With r²SCAN+rVV10, we obtain for ordered SnTe0.5Se0.5 (space group #166) a bandgap calculated with spin–orbit coupling (SOC) of 0.12 eV. Calculations on Hf2Pd3Au3 (space group #155) with r²SCAN yield a bandgap calculated with spin–orbit coupling (SOC) of 0.00 eV. With r²SCAN, we obtain for Mo12PtGe3 (space group Pmmm) a bandgap calculated with spin–orbit coupling (SOC) of 0.00 eV. With HSE, we obtain for SrAuAs (space group #187) a bandgap calculated with spin–orbit coupling (SOC) of 0.00 eV. With r²SCAN, we obtain for Rb2GaNp3O12 (space group #166) a bandgap calculated with spin–orbit coupling (SOC) of 0.00 eV. With r²SCAN, we obtain for CaPt3Sn2 (space group #191) a bandgap calculated with spin–orbit coupling (SOC) of 0.00 eV. Calculations on HfTiCAs (space group #187) with r²SCAN yield a bandgap calculated with spin–orbit coupling (SOC) of 0.00 eV. With r²SCAN+rVV10, we obtain for K2Ag2UTe4 (space group #12) a bandgap calculated with spin–orbit coupling (SOC) of 0.24 eV. With r²SCAN+rVV10, we obtain for La3AuTe2 (space group #12) a bandgap calculated with spin–orbit coupling (SOC) of 0.00 eV. With r²SCAN, we obtain for ScTaRu2 (space group #225) a bandgap calculated with spin–orbit coupling (SOC) of 0.00 eV. With r²SCAN+rVV10, we obtain for LaSnTe (space group #129) a bandgap calculated with spin–orbit coupling (SOC) of 0.00 eV. Calculations on Ba8RhAs3Cl4 (space group #166) with HSE yield a bandgap calculated with spin–orbit coupling (SOC) of 1.80 eV. Calculations on Ta6FeAs2 (space group P-62m) with r²SCAN yield a bandgap calculated with spin–orbit coupling (SOC) of 0.00 eV. Calculations on Ta4Ru (space group #87) with r²SCAN yield a bandgap calculated with spin–orbit coupling (SOC) of 0.00 eV. With r²SCAN, we obtain for ordered Hf0.5Zr0.5Ga (space group #119) a bandgap calculated with spin–orbit coupling (SOC) of 0.00 eV. With r²SCAN, we obtain for TaRhIrPt (space group #47) a bandgap calculated with spin–orbit coupling (SOC) of 0.00 eV.